Computed values

Q: What does PET-OMat-S (machine-learned potential) give for a cadmium substitutional on gallium (site 2 of 3) in Ag$_{3}$Ga$_{2}$AlSe$_{6}$ (I-4) (1 of 4 replaced)?
A: The substitution energy E$_{sub}$ is 0.66 eV.

Task: estimate the r2SCAN+D3(BJ) result for a boron substitutional on tin in 1T-SnSe$_{2}$ (P-3m1) (1 of 9 replaced).
Answer: substitution energy E$_{sub}$ 2.77 eV

Task: estimate the LDA result for a lithium substitutional on indium in hexagonal InN (1 of 18 replaced) (remark: doubtful: it includes the strain energy of another functional's geometry).
Answer: substitution energy E$_{sub}$ 2.67 eV

Q: What does PET-OMat-S (machine-learned potential) give for a sulfur substitutional on arsenic (site 3 of 5) in In$_{2}$Ga$_{6}$As$_{5}$Sb$_{3}$ (P3m1) (1 of 15 replaced)?
A: The substitution energy E$_{sub}$ is -0.08 eV.